compound & system & theory & remark & net spin on the atom (in its Voronoi cell) [electrons] \\
\hline
c-Si & $\mathrm{Re_{i}}$, charge 0, spin 1/2, about D2 symmetry, nucleus: Si with 4 Si at 2.35 to 2.36 Å, 5.95 Å from the atom with the most spin, mean of 4 alike & PBEsol on HSE06 geometries & not a gapped ground state in this method; sensitive to the k-mesh & 0.010 \\